Computed values

clean Ge(001)-2×1, reaction BH3(g) → BH2* + H* (dissociative adsorption) at neighbouring atoms of two dimers in one row (bare Ge and bare Ge), 2.56 nm² cell; rev-vdW-DF2//r2SCAN+rVV10 (remark: r2SCAN+rVV10 missed its lab check on barriers); Ea from the adsorbed state: 0.64 eV; ΔETS with reactants at infinite separation as reference: -0.54 eV; ΔE‡_rev: 0.42 eV
Si(111) surface with each topmost Si atom bonded to one F atom, etch step (*Si)3SiF + MeOH(g) → (*Si)3Si(OCH3) + HF(g) (MeOH replacing F), simulation box with 1.15 nm² in-plane area; rev-vdW-DF2//r2SCAN+rVV10 (remark: r2SCAN+rVV10 missed its lab check on barriers); Ea (from the adsorbed state): 0.73 eV; saddle-point energy relative to the separated-reactant asymptote: 0.39 eV; Ea,rev (from adsorbed products): 0.55 eV; overall Ea (max. rise from any state to a later one, incl. desorption): 0.73 eV
clean Si(001)-2×1, reaction Si2H6(g) → Si2H5* + H* (dissociative adsorption; Si2H5 goes to the C atom and H to the Si atom) at the two atoms of one dimer (bare Si and bare C), 2.36 nm² cell; HSE06-D3(BJ)//r2SCAN+rVV10 (remark: r2SCAN+rVV10 missed its lab check on barriers); Ea from the adsorbed state: 0.05 eV; ΔETS with reactants at infinite separation as reference: -0.64 eV; ΔE‡_rev: 2.11 eV; overall barrier height, largest energy difference between any state and a later, higher one: 0.05 eV
amorphous Al3O3N network, reaction Al-O + H2O → Al-OH + H-O of one molecule with one Al-O bond, at the bond giving the lowest saddle point located; r2SCAN on r2SCAN+rVV10 geometries (remark: barely checked against measurements; a learned potential made the glass; probably about 0.2 eV too low, to judge by coupled cluster on molecules; the search is unsure in glasses with a metal; the molecule may have easier ways to react; a higher saddle may lie on the way; includes the molecule's move from another atom, where it may react more easily); ETS − E(lowest state of the molecule beside the bond): 0.17 eV
α-cristobalite SiO2(101) with 4.9 Si-H per nm², etch step (*O)3SiH + HCl(g) → (*O)3SiCl + H2(g) (HCl replacing H), simulation box with 1.63 nm² in-plane area; RPBE//r2SCAN+rVV10 (remark: r2SCAN+rVV10 missed its lab check on barriers); Ea (from the adsorbed state): 1.85 eV; saddle-point energy relative to the separated-reactant asymptote: 1.92 eV; Ea,rev (from adsorbed products): 2.57 eV; overall Ea (max. rise from any state to a later one, incl. desorption): 1.92 eV
pristine Ru(0001), reaction aniline → NHPh* + H* (by N-H scission), 1.01 nm² of surface per supercell; RPBE//r2SCAN+rVV10 (remark: r2SCAN+rVV10 missed its lab check on barriers); activation barrier relative to the adsorbed state: 0.90 eV; ΔE‡ relative to the separated reactants: 0.02 eV
AlN(0001), with NH2 on three in four of the top Al atoms and NH3 on the rest, reaction N-H* + Hf(MeCp)2Me(OMe) → N-Hf(MeCp)2Me* + MeOH (with that N pulled off the surface, so that the unit has no bond to the surface; Hf(MeCp)2Me(OMe) = methoxo(methyl)bis(methylcyclopentadienyl)hafnium), 1.00 nm² cell; optB88-vdW//r2SCAN+rVV10 (remark: r2SCAN+rVV10 missed its lab check on barriers; a higher saddle may lie on the way; the polar slab has an unscreened field); activation barrier relative to the adsorbed state: 2.33 eV; ΔE‡ relative to the separated reactants: 1.28 eV
a-Si3N4 with an areal density of 4.3 per nm² for NH2 and 4.3 per nm² for NH, reaction N-H* + TiBr4 → N-TiBr3* + HBr, 1.16 nm² of surface per supercell; ωB97M-V//r2SCAN+rVV10 (remark: r2SCAN+rVV10 missed its lab check on barriers; includes a surface proton's move; its edge-sharing tetrahedra may be unusually reactive; one patch of a glass that a learned potential made; the saddle may be that of another motion; the slab has a lower form); activation barrier relative to the adsorbed state: 1.49 eV